| formula | symmetry | system | functional | smallest-magnitude principal component of the carbon-13 HFC tensor [MHz] | principal ¹³C hyperfine coupling constant of intermediate magnitude [MHz] | ¹³C hyperfine principal value Azz (largest in magnitude) [MHz] | core-polarization contribution to the ¹³C isotropic hyperfine coupling constant [MHz] |
|---|---|---|---|---|---|---|---|
| 4H-SiC | P63mc | B on Si's site next to O on C's site, 4H polytype, charge 0, spin 1/2, on the hexagonal site of C and the quasi-cubic site of Si, about Cs symmetry, nucleus: C with 4 Si at 1.88 to 1.92 Å, 4.41 Å from the atom with the most spin | DFT-HSE06 | 27.6 | 27.9 | 31.4 | -0.59 |